DFT results

CuPt-type InGaP2, carriers: electrons
functional: PBEsol, with HSE06's band energies
percentage of n-type resistivity due to acoustic-phonon scattering, rounded to the nearest 5%: 5 %
electron density-of-states effective mass (HSE06): 0.13 m0